Calculations on AsHfNaO5 in C2/c, No. 15 with DFT (r2SCAN) yield a shear modulus G of 44 GPa and a modulus of elasticity of 111 GPa.

With DFT (r2SCAN), we obtain for PdSi9 in R-3m, No. 166 a shear modulus G of 55 GPa and a modulus of elasticity of 141 GPa.

With r²SCAN+rVV10, we obtain for As8GdIn23Se24 in Cm, No. 8 a shear modulus G of 15 GPa and a modulus of elasticity of 40 GPa.

With DFT (r2SCAN), we obtain for O4RhV in Cmcm, No. 63 a shear modulus G of 56 GPa and a modulus of elasticity of 143 GPa.

Calculations on Al7Co2Ga3Zr2 in Cmm2, No. 35 with DFT (r2SCAN) yield a shear modulus G of 82 GPa and a modulus of elasticity of 201 GPa.

With DFT (r2SCAN), we obtain for Ba7Ta8O24 in Pm-3m a shear modulus G of 106 GPa and a modulus of elasticity of 270 GPa.

With r²SCAN+rVV10, we obtain for Ca3HfP2Se2 in R-3m, No. 166 a shear modulus G of 51 GPa and a modulus of elasticity of 123 GPa.

Calculations on Hf3P4Sc in Pm-3m, No. 221 with r²SCAN+rVV10 yield a shear modulus G of 86 GPa and a modulus of elasticity of 216 GPa.

Calculations on Ba4Ge3O10 in C2/c, No. 15 with DFT (PBEsol) yield a shear modulus G of 24 GPa and a modulus of elasticity of 64 GPa.

With r²SCAN+rVV10, we obtain for Ga2GeTe2 in P3m1, No. 156 a shear modulus G of 20 GPa and a modulus of elasticity of 48 GPa.

Calculations on NiCo2MnNb2O9 in P-3 with r²SCAN+rVV10 yield a shear modulus G of 55 GPa and a modulus of elasticity of 149 GPa.

Calculations on Ge3O8Ti in P2_1/c, No. 14 with DFT (r2SCAN) yield a shear modulus G of 139 GPa and a modulus of elasticity of 352 GPa.

Calculations on AgCuI2 in I-42d with DFT (r2SCAN) yield a shear modulus G of 9 GPa and a modulus of elasticity of 25 GPa.

Calculations on BHfHg in P-3m1, No. 164 with r²SCAN+rVV10 yield a shear modulus G of 65 GPa and a modulus of elasticity of 168 GPa.

With DFT (r2SCAN), we obtain for Co16Fe7LiPSn7 in F-43m, No. 216 a shear modulus G of 86 GPa and a modulus of elasticity of 223 GPa.

With DFT (r2SCAN), we obtain for MgHfGe3O9 in R-3 a shear modulus G of 122 GPa and a modulus of elasticity of 308 GPa.